Calculations on MgGe<sub>3</sub>O<sub>4</sub> in #38 with rev-vdW-DF2 yield a density of 4.338 g/cm³, an average distance from each atom to its closest neighbor of 1.991 Å, a unit-cell edge length a of 3.988 Å, a unit-cell parameter b of 6.735 Å, a cell parameter along the c axis of 8.728 Å and an average distance from the Ge site to its 4 nearest neighbors of 2.081 Å.
With PBEsol, we obtain for ZrSi in F-43m a density of 3.642 g/cm³, an average distance from each atom to its closest neighbor of 2.604 Å, a unit-cell edge length a of 6.015 Å and a shortest Zr nearest-neighbor distance of 2.604 Å. Experiment gives ZrSi (phase not stated) a density of 5.56 g/cm³ (X-ray).
With PBE, we obtain for zinc-blende CdS in F-43m a density of 4.609 g/cm³, an average distance from each atom to its closest neighbor of 2.566 Å, a unit-cell edge length a of 5.927 Å and an average distance from the Cd site to its 4 nearest neighbors of 2.566 Å. As measured, it has a density of 4.83 g/cm³ (cubic, 298 K) and a = 5.82 Å (cubic, X-ray diffraction).
With PBEsol, we obtain for indium aluminum gallium nitride (In<sub>2</sub>Al<sub>2</sub>GaN<sub>5</sub>) in #5 a density of 5.662 g/cm³, an average distance from each atom to its closest neighbor of 1.951 Å, a unit-cell edge length a of 10.29 Å, a unit-cell parameter b of 4.647 Å, a cell parameter along the c axis of 7.290 Å and a conventional unit-cell parameter β of 134.6 deg.